DFT results

Q: What does vdW-DF-cx give for GaNi₂Hf₃ (#123)?
A: The average DOS within approximately ±0.2 eV of the Fermi level is 0.751 states/eV per atom.